DFT results

formula; system; method; net spin magnetization integrated over the cell [μ_B]; highest spin moment of any atom [μ_B]
rhombohedral AlF3; neutral vacant F site, supercell size: 32 atoms; DFT-LDA; 1; 0.076